Task: estimate the r²SCAN on HSE06 geometries result for N on O's site next to Zr on La's site in hexagonal La2O3 (P-3m1) (charge +1, spin 1/2, on the O site with 6 La at a mean 2.73 Å, about C1 symmetry, nucleus: La with 6 O at 2.35 to 2.72 Å and 1 N at 2.76 Å, 2.76 Å from the atom with the most spin) (remark: this charge is never the stable one; the isotropic part lacks core polarization).
Answer: isotropic HFCC for lanthanum-139 -12.6 MHz and axial component T of the ¹³⁹La A-tensor (A∥ = a_iso + 2T) 2.00 MHz

Task: estimate the DD-PBE0 on HSE06 geometries result for a pair made of a substitutional Zr impurity at the Hf site and a substitutional La impurity at the Hf site (Zr(Hf)–La(Hf)) in monoclinic HfO2 (P2_1/c) (charge +1, spin 1, about C1 symmetry, nucleus: La with 7 O at 2.31 to 2.42 Å, part of the defect, 2.34 Å from the atom with the most spin) (remark: the isotropic part lacks core polarization).
Answer: isotropic HFCC for lanthanum-139 92.3 MHz and axial component T of the ¹³⁹La A-tensor (A∥ = a_iso + 2T) -17.4 MHz